Simulation summary

At the GAM level, Pt2Nb (I4/mmm) shows an average DOS within approximately ±0.2 eV of the Fermi level of 0.601 states/eV per atom, a mean magnitude of the group velocity on the Fermi surface of 3.874 10⁵ m/s, a Drude plasma energy ħω_p averaged over directions of 4.265 eV, an intraband plasma energy for polarisation parallel to the basal plane of 4.291 eV, a Drude plasma energy ħω_p along the c axis of 4.213 eV and a directionally averaged resistivity–mean free path product of 13.07 10⁻¹⁶ Ω m².

At the rVV10 level, PdNb2Se6 (C2/m) shows an average DOS within approximately ±0.2 eV of the Fermi level of 0.196 states/eV per atom, a G_Hill of 18.64 GPa, a VRH-averaged elastic modulus E of 48.54 GPa and a ν (Hill average) of 0.302.

At the HSE06 hybrid DFT level, TiMo2Si2C5 (P3m1) shows an average DOS within approximately ±0.2 eV of the Fermi level of 0.272 states/eV per atom.

At the vdW-DF2 level, titanium ditelluride (P63/mmc) shows an average DOS within approximately ±0.2 eV of the Fermi level of 0.952 states/eV per atom.